Calculations on TaW₂ZrSe₈ in Pmm2 with r²SCAN+D3(BJ) yield a heat of formation of -0.82 eV/atom.
With DFT (LDA), we obtain for a sheet of Mg₃ICl₅ in P31m (thickness 1 layer) a heat of formation of -1.95 eV/atom.
Calculations on MoPt3SSe4Te3 in Pm with rev-vdW-DF2 yield a heat of formation of -0.13 eV/atom.
Calculations on Hf₆C₅ in C2/m with DFT-PBE yield a heat of formation of -0.95 eV/atom.
Calculations on Ta₃SiGe₄ in P4̄3m with DFT-PBE yield a heat of formation of 0.87 eV/atom.
Calculations on ordered Na₀.₇₅Li₀.₂₅Cl in P4̄3m with DFT-PBE yield a heat of formation of -1.78 eV/atom.
Calculations on ordered Sn₀.₃₇₅Si₀.₅Ge₀.₁₂₅ in Cm with DFT-PBEsol (remark: doubtful: it includes the strain energy of another functional's geometry) yield a heat of formation of 0.18 eV/atom.
Calculations on Sn2S3Se in R-3m with PET-OMAD-S+D3(BJ) (machine-learned potential) yield a heat of formation of -0.53 eV/atom.
Calculations on θ-Al₂Cu in I4/mcm with DFT-PBEsol yield a heat of formation of -0.18 eV/atom. Measurements on it find a formation enthalpy of -9.75 kcal/mol (298 K).
Calculations on NbMoN₂ in P6̄m2 with PET-MAD-S 1.6 (machine-learned potential) yield a heat of formation of -0.76 eV/atom.
Calculations on LaAgAl₃ in I4mm with PET-MAD-S 1.6 (machine-learned potential) yield a heat of formation of -0.47 eV/atom.
With PBEsol+D3, we obtain for a sheet of BiSbTe3 in R3m (1 layer) (remark: doubtful: it includes the strain energy of another functional's geometry) a heat of formation of -0.06 eV/atom.
Calculations on MnSiSb₂ in P3m1 with DFT (LDA) yield a heat of formation of 0.49 eV/atom.
With DFT-PBE, we obtain for CdPb₃Se₄ in Pm3̄m a heat of formation of -0.51 eV/atom.
Calculations on FeAg₃ in Pm3̄m with DFT-PBE (remark: not the ground state) yield a heat of formation of 0.36 eV/atom.
Calculations on CdMg3Te4 in Pm with DFT-PBEsol yield a heat of formation of -0.71 eV/atom.
With PET-OMat-S+D3(BJ) (machine-learned potential), we obtain for HfZrSn4S8Se4 in Cm a heat of formation of -0.83 eV/atom.
Calculations on In₃Sb in Pmm2 with PET-OMAD-S (machine-learned potential) (remark: doubtful: it relaxed to a cell whose proportions differ from the given one's by over 8%) yield a heat of formation of 0.03 eV/atom.
Calculations on Ge₄S₂SeTe in Cm with PET-OMat-S (machine-learned potential) (remark: doubtful: it relaxed to a cell whose proportions differ from the given one's by over 8%) yield a heat of formation of -0.17 eV/atom.
Calculations on Li₃Ag₅ in P3m1 with DFT-PBE yield a heat of formation of -0.09 eV/atom.
Calculations on InGaAlP₃ in Imm2 with DFT (r2SCAN) yield a heat of formation of -0.53 eV/atom.
Calculations on a sheet of HfZrSe₂Te₂ in C2/m (thickness 1 layer) with PET-OMAD-S (machine-learned potential) (remark: doubtful: it includes the strain energy of another functional's geometry) yield a heat of formation of -1.07 eV/atom.
Calculations on YInN₂ in I4₁/amd with rVV10 (remark: doubtful: it includes the strain energy of another functional's geometry) yield a heat of formation of -0.80 eV/atom.
Calculations on Na₂AgCuI₄ in P4̄2m with DFT-PBEsol yield a heat of formation of -0.80 eV/atom.